Compound  Symmetry  System  Theory  Remark  Surface energy σ [J/m2]
Tl8Ti8W7O34(SO6)F8  C2  (11-2) surface  DFT (r2SCAN)  perhaps lowered by a distortion  0.54